Calculated properties

When Li7Ni2N3 [P-3m1] (double counting: fixed, bands: r2scan, kelvin: 600) is calculated with r2SCAN+DMFT at 600 K with a fixed double counting, paramagnetic, the paramagnet's gap by DMFT is 0.0 eV, the paramagnet's largest lasting local moment along one axis by DMFT is 0.53 μB and the largest instantaneous local moment along one axis by DMFT is 1.08 μB. We ran r2SCAN+U on CoFe3V2O10 [P2_1/c] and found that its formation energy is -1.9 eV/atom. We ran PBEsol+DMFT at 300 K with a fixed double counting, paramagnetic on TcOsSb4 [P2/m] (double counting: fixed, kelvin: 300) and found that its paramagnet's gap by DMFT is 0.0 eV, its mass enhancement by DMFT is 1.70, its electronic heat capacity coefficient γ by DMFT, per formula unit is 26.6 mJ/(mol K²), its paramagnet's largest lasting local moment along one axis by DMFT is 0.50 μB and its largest instantaneous local moment along one axis by DMFT is 1.77 μB. When LuMoGe [P4/nmm] is calculated with r2SCAN meta-GGA, the volume is 19 Å³/atom. We ran r2SCAN+rVV10 on ZnGaSnSb3 [I4mm] and found that its magnetic moment is 0.0 μB/atom. When Ag2ZnCoS3 [Pm] is calculated with r2SCAN+rVV10, the formation energy is -0.4 eV/atom. We ran r2SCAN+DMFT on the frontier bands at 600 K on CaMoO3 [P2_1/m] and found that its instantaneous local moment along one axis by DMFT on the frontier bands is 1.34 μB. When Ra2SiO4 [P-3m1] is calculated with HSE06 hybrid DFT, the calculated band gap is 4.8 eV. We ran r2SCAN+rVV10 on SnMo2O7 [P21/c] and found that its density is 6.00 g/cm³, its energy above competing phases is 32 meV/atom and its states at Fermi level is 0.14 per eV per atom. We ran r2SCAN meta-GGA on Na4(OCN)I3 [Pnma] and found that its magnetic moment is 0.0 μB/atom. We ran r2SCAN meta-GGA on perovskite SrIrO3 [Pnma] and found that its mass that the first step gives off as O2 is 4.2 %. We ran r2SCAN meta-GGA on Nb3Ag5 [C2/m] and found that its formation energy is 0.0 eV/atom. We ran r2SCAN+U on Cu2CrO5 [C2/c] and found that its largest altermagnetic splitting is 0.25 eV, its mean altermagnetic splitting is 0.057 eV and its lead of the best altermagnetic order over the best other is 8.0 meV per magnetic atom. We ran r2SCAN+rVV10 on ZnFeAl2Te6 [P1] and found that its largest atomic moment is 3.29 μB, its magnetisation is 0.00 T, its size of the spin polarisation at Fermi level is 0.00 % and its lead of parallel spins over the best other order is -67 meV per magnetic atom. We ran r2SCAN meta-GGA on the (1 1 2) facet of ZrNbSi [Pnma] and found that its surface energy is 2.3 J/m2. When Eu3Dy2Si3 [P4/mmm] is calculated with r2SCAN meta-GGA, the density is 6.13 g/cm³, the energy above competing phases is 243 meV/atom and the states at Fermi level is 1.48 per eV per atom. When NbSeO4 [P-1] is calculated with r2SCAN+rVV10, the formation energy is -1.9 eV/atom. We ran r2SCAN meta-GGA on LaFe3O6 [C2] and found that its largest atomic moment is 3.71 μB, its magnetisation is 0.00 T and its lead of parallel spins over the best other order is -262 meV per magnetic atom. We ran r2SCAN meta-GGA on the (1 0 0) facet of Mn3PdGa8 [P4/mmm] and found that its work function is 3.9 eV. When ordered Zr0.5Ti0.5CrGe [P-62m] is calculated with r2SCAN meta-GGA, the volume is 16 Å³/atom. When Ag3VO4 (silver orthovanadate) [P2_12_12_1] is calculated with HSEsol, the calculated band gap is 2.1 eV. We ran r2SCAN meta-GGA on TaFe3 [P4/mmm] and found that its volume is 13 Å³/atom. When double perovskite strontium aluminum tantalate is calculated with r2SCAN meta-GGA, the density is 6.74 g/cm³, the energy above competing phases is -55 meV/atom and the cohesive energy is 6.59 eV/atom. When K4Sr4PtTi3Ru4O24 [P-43m] is calculated with r2SCAN meta-GGA, the gain of the lowest order found, collinear or not, over the try's own is 0.0 meV per magnetic atom, the gain of a non-collinear order with the crystal held is 0.0 meV per magnetic atom, the gain of a non-collinear order over the lowest collinear one is 0.0 meV per magnetic atom, the gain of a non-coplanar order over the lowest flat or collinear one is 0.0 meV per magnetic atom, the lead of the lowest order, collinear or not, over parallel spins is 102 meV per magnetic atom and the magnetisation with spins free to turn is 0.15 T.